At the DD-PBE0 on HSE06 geometries level, a Fe-for-Al substitution (FeAl) in sapphire (Al2O3) (charge 0, spin 5/2, about C3 symmetry, nucleus: Al with 6 O at 1.85 to 1.98 Å, 3.47 Å from the atom with the most spin, mean of 3 alike) (remark: the isotropic part lacks core polarization) shows an a_iso(²⁷Al) of 0.87 MHz and a b(²⁷Al) = (A∥ − A_iso)/2 of 0.57 MHz.
At the DD-PBE0 on HSE06 geometries level, a Cl-for-N substitution (ClN) in wurtzite AlN (charge +1, spin 1/2, about Cs symmetry, nucleus: Al with 4 N at 1.85 to 1.92 Å, 4.84 Å from the atom with the most spin) (remark: the isotropic part lacks core polarization) shows an a_iso(²⁷Al) of 22.8 MHz and a b(²⁷Al) = (A∥ − A_iso)/2 of 1.19 MHz.